Computed values

At the HSE06 hybrid DFT level, a (110)-oriented film of Cs₂NaTiBr₆ (about 8 Å thick, with chlorine in place of the outermost bromine) shows a calculated band gap of 2.9 eV.

At the r2SCAN meta-GGA level, the (010) surface of Y2PdAuAl4 [Amm2] (4.3 Å film) shows a surface energy of 1.5 J/m2.

At the AM05 level, Zn₅CdSnO₈ [Immm] (remark: doubtful: the cell and its end members may not have kept one structure) shows an energy of mixing from Cd6SnO8 and Zn6SnO8 in the Fm-3m structure of 27.48 meV/atom.

According to HSE06 hybrid DFT, a neutral Al-on-Fe antisite in BaFeAl3 [Pm-3m] (35-atom cell, from the pure elements) (remark: doubtful: it includes the strain energy of another functional's geometry) has a formation energy of 1.2 eV.

At the HSE06 hybrid DFT level, a Te substitutional on P (Te_P) (site 4 of 4) in In₇AlP₈ [Fmm2] (12.5% Te substitution) shows a calculated widest gap near the Fermi level of 1.236 eV and a calculated gap between filled and empty levels of 0.000 eV.

According to mBEEF, Fr₂AlSb₂ [C2/c] (remark: doubtful: the average over energy may be far from the value at the Fermi level itself, and can even change the other way) has a density of states within about 0.4 eV of the Fermi level of 0.784 states/eV per atom.

According to HSE06 hybrid DFT, Au substituting for Pb (next to 2 S, 1 Se and 3 Te) in Pb5SSe2Te2 [Cm] (1 in 15) has a calculated widest gap near the Fermi level of 0.589 eV and a calculated gap between filled and empty levels of 0.000 eV.

According to DFT (PBEsol), a Rh substitutional on Co (Rh_Co) in Ir₂CoPt [P4mm] (1 out of 8) has a substitution energy of 0.1 eV.

At the BEEF-vdW level, the (100) surface of Pd3Te2 [Cmcm] (5.8 Å film) shows a density of states within about 0.2 eV of the Fermi level of 0.469 states/eV per atom.

At the r2SCAN meta-GGA level, RbMgSbBr₆ [P312] shows a formation energy of -1.4 eV/atom.

According to SCAN, CdMg₂ZnTe₄ [Pmm2] (remark: doubtful: it includes the strain energy of another functional's geometry) has an energy of mixing from CdZn3Te4 and CdMg3Te4 in the Pmm2 structure of 9.157 meV/atom.

According to HSE06 hybrid DFT, Hf₆NO [R3̄] has a density of states within about 0.4 eV of the Fermi level of 0.343 states/eV per atom.